Computed values

AgCl4Cs2F2Tl (I4/mmm, No. 139)
functional: GAM
energy of formation: -1.6 eV per atom

LuH<sub>2</sub>Cl (R-3m)
functional: optPBE-vdW
energy of formation: -1.3 eV per atom

Ag2Al (C2/m)
functional: PET-MAD-S 1.6 (machine-learned potential)
energy of formation: 0.0 eV per atom

BaPbC<sub>4</sub>N<sub>4</sub>S<sub>4</sub> (C2)
functional: r2SCAN+SOC
energy of formation: -0.3 eV per atom

GaB4As3Sb2 (R3m)
functional: r²SCAN
energy of formation: 0.2 eV per atom

CuAgIn4 (P4/mmm)
functional: SevenNet-l3i5 (machine-learned potential)
energy of formation: 0.0 eV per atom

HfGa<sub>2</sub>Al (I4/mmm)
functional: r2SCAN+SOC
energy of formation: -0.4 eV per atom

ScAgCuIn (F-43m)
functional: HSE06
remark: doubtful: it includes the strain energy of another functional's geometry
energy of formation: -0.3 eV per atom

ZnH2CdO2Cl2 (P3m1)
functional: MACE-MPA-0+D3(BJ) (machine-learned potential)
energy of formation: -1.3 eV per atom

CaThI<sub>4</sub>Br<sub>2</sub> (C2)
functional: PET-MAD-S 1.6+D3(BJ) (machine-learned potential)
energy of formation: -2.0 eV per atom

HfNb<sub>3</sub>C<sub>2</sub>N<sub>2</sub> (Pmmm)
functional: r2SCAN+SOC
energy of formation: -1.1 eV per atom

AgGeP (R3m)
functional: SCAN
remark: doubtful: it includes the strain energy of another functional's geometry
energy of formation: 0.0 eV per atom

TaRuNiCu (Pmmm)
functional: LAK
remark: doubtful: it includes the strain energy of another functional's geometry
energy of formation: -0.2 eV per atom

Pb<sub>2</sub>Cd<sub>2</sub>S<sub>3</sub>Se (R-3m)
functional: GGA-PBEsol
energy of formation: -0.5 eV per atom

RbLiZnO2 (P3m1)
functional: LDA
remark: doubtful: it includes the strain energy of another functional's geometry
energy of formation: -1.7 eV per atom

Sn<sub>2</sub>TeS<sub>6</sub> (P-31m)
functional: PBEsol+D3(BJ)
energy of formation: -0.4 eV per atom

SnSi<sub>5</sub>C<sub>6</sub> (Pmm2)
functional: r²SCAN
energy of formation: -0.1 eV per atom

Ta2MoLi (P4/mmm)
functional: r²SCAN
energy of formation: 0.2 eV per atom

Ti<sub>2</sub>Rh<sub>4</sub>SiGe (Cmmm)
functional: r2SCAN+SOC
energy of formation: -0.9 eV per atom

InAl<sub>3</sub>Sb<sub>2</sub>As<sub>2</sub> (Amm2)
functional: SevenNet-0 (machine-learned potential)
energy of formation: -0.3 eV per atom

Mg<sub>2</sub>Si<sub>2</sub>PSb<sub>3</sub> (C2)
functional: HSE06
energy of formation: -0.2 eV per atom

CuS (F-43m)
functional: WC
energy of formation: -0.2 eV per atom
measured: CuS (P63/mmc): formation enthalpy -53.1 kJ/mol, or -0.275 eV/atom (298 K)

ScCu<sub>4</sub>Zn (F-43m)
functional: r2SCAN+rVV10
energy of formation: -0.2 eV per atom

HgInAlTe<sub>4</sub> (I-4)
functional: optB88-vdW
energy of formation: -0.4 eV per atom